First-principles data

- triclinic C24H20CdN10O6 (space group P-1): r2SCAN+rVV10 enthalpy of formation -0.08 eV/atom
- tetragonal Y4AgAl3 (space group P4/mmm): r2SCAN enthalpy of formation -0.41 eV/atom
- AcAgO2 (space group P63/mmc): r2SCAN enthalpy of formation -2.32 eV/atom
- hexagonal PaHI2 (space group P63/mmc): r2SCAN+rVV10 enthalpy of formation -0.96 eV/atom
- Li5Cr2O8 (space group P-1): r2SCAN+U enthalpy of formation -2.08 eV/atom
- tetragonal Ca2ZnAl7 (space group P-4m2): r2SCAN enthalpy of formation -0.24 eV/atom
- MgCrV(PO4)2F2 (space group P1): r2SCAN+U enthalpy of formation -2.75 eV/atom
- trigonal Cs3MoCl6 (space group P-31c): r2SCAN+U+rVV10 enthalpy of formation -1.91 eV/atom
- tetragonal RhIrIn4 (space group P4/mmm): r2SCAN enthalpy of formation -0.33 eV/atom
- orthorhombic Mg6Ni5Rh (space group Cmmm): r2SCAN enthalpy of formation -0.17 eV/atom
- tetragonal Y2ZrPt2 (space group P4/mbm): r2SCAN enthalpy of formation -1.02 eV/atom
- rhombohedral ZrRh4Al3 (space group R-3m): r2SCAN enthalpy of formation -1.07 eV/atom
- rhombohedral Sr3Y3ScTe8 (space group R-3m): r2SCAN+rVV10 enthalpy of formation -1.75 eV/atom
- Hf2Co (space group Fd-3m): r2SCAN enthalpy of formation -0.19 eV/atom
- MgMn2O4 (space group Imma): r2SCAN+U enthalpy of formation -2.31 eV/atom
- orthorhombic Rb3(O2)F2 (space group Immm): r2SCAN enthalpy of formation -2.02 eV/atom